{"compound": "low-cristobalite SiO2(101) (single-silanol coverage: 4.9 nm⁻²)", "system": "band of the Si-O stretch of O bonded to Hf and Si (mixed with the Hf-O stretch of O bonded to Hf and Si; one mode per cell) at the reacting site after the step O-HfI3* + H2S → O-HfI2(SH)* + HI (earlier: HfI4 binds at O-H and loses I as HI), A_cell = 1.6 nm²", "method": "DFT (PBEsol)", "remark": "the product may have lower forms", "mean length of the stretching bonds [Å]": 1.628}